First-principles data

AgCu₄ (0 0 1) surface [C2/m], thickness t = 4.1 Å by rev-vdW-DF2 (remark: doubtful: it includes the strain energy of another functional's geometry) => surface energy 1.77 J/m²
C54-titanium disilicide, arsenic-on-silicon substitution (As_Si), site fraction 1/24 by DFT (r2SCAN) => density of states within about 0.4 eV of the Fermi level 0.328 states/eV per atom
SrCaRh₂Ge₂ [P4mm] by DFT (r2SCAN) => density of states within about 0.4 eV of the Fermi level 0.546 states/eV per atom
Ra₂IrNiO₆ [Fm3̄m], gold-on-nickel substitution (Au_Ni), site fraction 1/4 by DFT (r2SCAN) (remark: doubtful: the cell's symmetry or starting geometry may have kept it from a lower structure) => substitution energy 3.70 eV